formula & space group & functional & lowest optical phonon frequency at Γ (imaginary shown as negative) [cm^-1] \\
\hline
ordered Sc$_{0.5}$Al$_{0.5}$YN$_{2}$ & P2/m & MACE-MPA-0 (machine-learned potential) & -86.01 \\